crystal; symmetry; system; method; remark; result
Na2CuAs; Cmcm; -; mBJ; -; calculated smallest direct gap 1.549 eV
LiMgPtSb; F-43m; -; DFT-HSE06; -; energy of formation -0.73 eV/atom
AuZn2Al6; P-62m; -; MACE-MPA-0 (machine-learned potential); -; volume 16.8 Å³/atom
InNbO4; C2/m; -; MS-PBEl; doubtful: it includes the strain energy of another functional's geometry; energy of formation -2.19 eV/atom
Pb4ZnS4Se; R3m; -; DFT (LDA); -; volume 29.8 Å³/atom
Co2AlSi; Fm-3m; +1.6% biaxial (110) strain at constant perpendicular cell length; DFT-r2SCAN; without LO-TO splitting; top optical phonon 366 cm-1
Ti2SiGe; Cmmm; -; DFT-PBEsol; -; density of states within about 0.2 eV of the Fermi level 0.604 states/eV per atom
Pd6AgAu3In2; Cm; -; MS-PBEl; -; energy of formation -0.34 eV/atom
Ru3As2; P-3m1; -; PBEsol+SOC; -; density of states within about 0.2 eV of the Fermi level 0.679 states/eV per atom
NbTiN; P4/nmm; -; DFT-PBEsol; -; volume 12.7 Å³/atom
Ga3P2Sb; I-4m2; at 6 GPa; DFT-PBEsol; -; "lowest optical phonon at the zone centre (negative if imaginary) 43.70 cm⁻¹; mean lattice thermal conductivity at 300 K 21.56 W/(m K); lattice thermal conductivity across the c axis at 300 K 24.93 W/(m K); mean lattice thermal conductivity at 300 K with a single isotope of each element 22.30 W/(m K)"
Ga3NPSb; P3m1; under 6 GPa; HSEsol; -; volume 18.1 Å³/atom